* 3C-silicon carbide, Nb$_\text{Si}$, defect formation energy minimized over growth conditions: r2SCAN with HSE06 band edges (remark: further charges may be stable) formation energy with Fermi level in mid gap 2.88 eV
* ML MoS$_2$–a-Ti$_{0.9}$Zr$_{0.1}$O$_2$ interface: r2SCAN meta-GGA (remark: a learned potential made the glass; this method failed its lab check) insulator density 3.494 g/cm³, insulator's optical permittivity 4.691
* P-4m2 CdZnTe2(001) [zincblende (100)] on F-43m InAs(100), fit 3: r2SCAN+rVV10 with HSE06 band edges (remark: not checked against measurements) valence offset (film less substrate) 0.08 eV
* rhombohedral Bi$_4$Te$_3$S$_3$ [R3m]: r2SCAN+SOC (remark: The undoped crystal's own electrons and holes change the coefficient by 10 μV/K or more up to 10¹⁹ per cm³ at 300 K, up to 10²⁰ at 600 K and up to 10²⁰ at 900 K, and the second set's often at heavier doping and lower temperature too. Those values, of which some even have their sign reversed, hang on the gap, and on giving electrons and holes the same relaxation time. r2SCAN usually makes a gap too narrow. HSE06 gives these bands a gap of 0.03 eV) undoped Seebeck coefficient (a, 300 K) 15 μV/K, undoped Seebeck coefficient (a, 600 K) 1 μV/K, undoped Seebeck coefficient (a, 900 K) -17 μV/K, undoped Seebeck coefficient (c, 300 K) 13 μV/K, undoped Seebeck coefficient (c, 600 K) 123 μV/K, undoped Seebeck coefficient (c, 900 K) 186 μV/K
* monolayer GaSe stacked on monolayer BiITe: r2SCAN+rVV10 with HSE06 band edges electron barrier from the lower sheet into the upper 1.382 eV
* orthorhombic LaO(O$_2$) [Cmcm]: r2SCAN shifted to the HSE06 gap refractive index at 589 nm (along a) 2.36, refractive index at 589 nm (along b) 2.69, refractive index at 589 nm (along c) 4.69
* monoclinic Cu$_3$TiO$_4$ [C2/m]: r2SCAN+U nearest neighbours (Cu–O) 1.82 Å
* amorphous Sb39As18Te43: r2SCAN with HSE06's shift (remark: a learned potential made the glass; this method failed a lab check: Tauc gap, between like materials) calculated Tauc gap 0.677 eV
* As2TeSe2 [C2/m], Te vacancy: HSE06 hybrid DFT (remark: further charges may be stable; From another starting structure this defect rearranged the whole cell, so a lower form exists, its energies are upper limits, and its levels may be wrong. But that is only a suspicion, since that run was in the first supercell, whose crystal had moved, and may have been on another site) transition level above valence band (+2/0) 0.50 eV, transition level below conduction band (+2/0) 0.50 eV
* R32 Ni3Se2(11-20) on Cmc21 Mg2PN3(100): r2SCAN+rVV10 (remark: this method failed a lab check: work of separation) work of separation 1.15 J/m²
* Pa-3 CuS$_2$(100) on top of Cmc2$_1$ SrBi$_2$Ta$_2$O$_9$(100): r2SCAN+rVV10 interface dipole 2.14 eV
* LiCrP2Se6 [C2]: r2SCAN+SOC orbital moments (spins along [0.30 0 1], Cr) -0.008 μB, orbital moments (spins along b, Cr) 0.007 μB